DFT results

monoclinic HfO2(001) (aminated, bridging NH2: 3.8 nm⁻², bridging OH: 3.8 nm⁻²), reaction N-H* + Ru(EtCp)2 → N-Ru(EtCp)* + EtCpH (Ru(EtCp)2 = bis(ethylcyclopentadienyl)ruthenium), cell footprint 1.06 nm² / r²SCAN+rVV10 (remark: the slab has a lower form) / interatomic distance across the newly formed Ru–N bond in the relaxed product 2.02 Å